{"formula": "MnFe8Pt2Pd", "sg": "Amm2", "xc": "r²SCAN+rVV10", "remark": "not the ground state; doubtful: it includes the strain energy of another functional's geometry", "formation energy per atom [eV/atom]": -0.1}
{"formula": "Al3PAs2", "sg": "P-3m1, trigonal", "xc": "PET-OMAD-S (machine-learned potential)", "VRH shear modulus G [GPa]": 40.06, "isotropic Young's modulus in the Voigt–Reuss–Hill (VRH) scheme [GPa]": 105.3, "single-crystal elastic constant C11 [GPa]": 142.0, "single-crystal elastic constant C12 [GPa]": 61.67, "single-crystal elastic constant C13 [GPa]": 76.71, "single-crystal elastic constant C33 [GPa]": 136.2}
{"formula": "ErPtO2", "sg": "R-3m", "xc": "PBEsol", "volume [A^3/atom]": 15}
{"formula": "PdAlSn", "sg": "P4mm, tetragonal", "case": "at 4 GPa", "xc": "PET-MAD-S 1.6 (machine-learned potential)", "volume [A^3/atom]": 17}
{"formula": "Zn2Si2P3Sb", "sg": "C2", "xc": "HSE06", "effective mass of electrons [m_0]": 0.29}
{"formula": "NbWMoSe6", "sg": "P3m1, trigonal", "xc": "HSE06", "density of electronic states g(E) within roughly 0.2 eV on either side of the Fermi level [states/eV per atom]": 0.247}
{"formula": "ZrPtGe", "sg": "Pnma, orthorhombic", "case": "+0.5% biaxial strain in the (001) plane", "xc": "LAK", "density of electronic states g(E) within roughly 0.4 eV on either side of the Fermi level [states/eV per atom]": 0.232}
{"formula": "Ir5Al6", "sg": "Immm, orthorhombic", "xc": "HSE06", "density of electronic states g(E) within roughly 0.4 eV on either side of the Fermi level [states/eV per atom]": 0.202}
{"formula": "Rb5AgO2Te", "sg": "P4/mmm, tetragonal", "xc": "r²SCAN", "single-crystal elastic constant C33 [GPa]": 46.31, "single-crystal elastic constant C44 [GPa]": 6.74, "ν (Hill average)": 0.306, "polycrystalline longitudinal elastic wave velocity v_l [km/s]": 3.038, "v_t (polycrystal) [km/s]": 1.606, "Debye temperature Θ_D from the average sound velocity [K]": 164.6}
{"formula": "copper(II) molybdate", "sg": "P2/c, monoclinic", "xc": "r²SCAN", "avg. NN distance at the Cu site (6 neighbors) [Å]": 2.080}
{"formula": "Y3LuC3", "sg": "Cc, monoclinic", "xc": "PBEsol", "volume [A^3/atom]": 16}
{"formula": "Rb2GeBr3Cl2I", "sg": "P1, triclinic", "xc": "r²SCAN", "remark": "doubtful: it includes the strain energy of another functional's geometry", "formation energy per atom [eV/atom]": -1.4}